First-principles data

Crystal  Space group  System  Theory  Remark  Result
Nb6WRh  I4/mmm  (100) surface, 9.1 Å film  PBEsol  -  electronic DOS in a window of about ±0.2 eV centered on the Fermi energy 0.981 states/eV per atom
vanadium germanide (VGe2)  I4/mmm  (100) slab, d_slab = 4.9 Å  HSE06  -  electronic DOS in a window of about ±0.2 eV centered on the Fermi energy 0.501 states/eV per atom
titanium indium nitride (Ti2InN)  P63/mmc  (11-20) slab, d_slab = 7.6 Å  PBEsol  -  electronic DOS in a window of about ±0.2 eV centered on the Fermi energy 0.652 states/eV per atom
calcium rhodium silicide (CaRhSi)  P4/nmm  -  LDA  -  electronic DOS in a window of about ±0.2 eV centered on the Fermi energy 0.498 states/eV per atom
Rh-Pt compound Rh3Pt  P63/mmc  (0001) slab, d_slab = 6.6 Å  r²SCAN  -  electronic DOS in a window of about ±0.2 eV centered on the Fermi energy 1.803 states/eV per atom
TmCo2B2C  I4/mmm  -  MS-PBEl  -  electronic DOS in a window of about ±0.2 eV centered on the Fermi energy 1.255 states/eV per atom; spin polarization near the Fermi level -79.28 %; maximum local spin moment 1.620 μB
Zr-In compound ZrIn3  -  slab model of the (100) surface, roughly 11 Å in thickness, outermost In sites occupied by Al  r²SCAN  -  electronic DOS in a window of about ±0.2 eV centered on the Fermi energy 0.606 states/eV per atom
Ti-Hg compound TiHg  P4/mmm  (110) slab, d_slab = 12.7 Å  HISS  -  electronic DOS in a window of about ±0.2 eV centered on the Fermi energy 0.450 states/eV per atom; spin polarization near the Fermi level 9.48 %; maximum local spin moment 1.708 μB
Ba-Rh-In compound BaRhIn2  -  slab model of the (001) surface, thickness: approx. 8 Å  SCAN+rVV10  -  electronic DOS in a window of about ±0.2 eV centered on the Fermi energy 0.481 states/eV per atom
chromium nitride (CrN)  P63/mmc  -  LDA  -  electronic DOS in a window of about ±0.2 eV centered on the Fermi energy 0.658 states/eV per atom
Ir-Co-Al compound IrCo4Al5  Cmmm  -  HISS  -  electronic DOS in a window of about ±0.2 eV centered on the Fermi energy 0.206 states/eV per atom
calcium rhodium antimonide (CaRhSb2)  P4/nmm  -  r²SCAN  doubtful  electronic DOS in a window of about ±0.2 eV centered on the Fermi energy 0.686 states/eV per atom
Nb-Rh compound NbRh  P2/m  (001) slab, d_slab = 18.0 Å  OFR2  -  electronic DOS in a window of about ±0.2 eV centered on the Fermi energy 1.007 states/eV per atom
YNiGeSi(001) surface  Cmcm  d_slab = 8.0 Å  rMS-RPBEl  -  electronic DOS in a window of about ±0.2 eV centered on the Fermi energy 0.486 states/eV per atom
Ta-Nb-Mo compound Ta4Nb4Mo  -  slab model of the (110) surface, about 14 Å thick, orientation given in the ordered crystal's axes, with vanadium in place of the outermost niobium  HSE06  -  electronic DOS in a window of about ±0.2 eV centered on the Fermi energy 1.072 states/eV per atom
Hf3NbCN2  Imm2  -  vdW-DF-cx  -  electronic DOS in a window of about ±0.2 eV centered on the Fermi energy 0.438 states/eV per atom